First-principles data

Formula & Symmetry & Case & Method & Result \\
\hline
CdMgTe2 & P4/mmm, No. 123 & -1.5% uniaxial deformation along [001] & r²SCAN & cell volume per atom 27.2 Å³/atom \\
BN & - & 2D form & GGA-PBE & ionization potential 5.82 eV \\
Ti3HfSi8 & Amm2, No. 38 & shear strain of +4.5% between the [100] and [010] directions & optB88-vdW & density of states within about 0.4 eV of the Fermi energy 0.288 states/eV per atom \\
AlBNAs & R3m, No. 160 & -2.25% biaxial strain parallel to (0001) & GGA-PBEsol & out-of-plane strain ε⊥ for the (0001) orientation 0.740 % \\